With r2SCAN meta-GGA, we obtain for the (011) face of sodium hexafluorogallate (No. 14) an ionization energy of 7.5 eV.
With r2SCAN meta-GGA, we obtain for NaMgBO3 (No. 15) a density of 2.97 g/cm³, an energy above competing phases of -5 meV/atom and a cohesive energy of 5.54 eV/atom.